Simulation summary

| Formula | Space group | System | Functional | Strain-induced change in total energy [meV per atom] | Uniaxial stress (tension positive) [GPa] |
|---|---|---|---|---|---|
| HgNa2S2SnTe2 | Fmm2 | +1% uniaxial strain parallel to [001] | DFT-r2SCAN | 0.216 | 0.207 |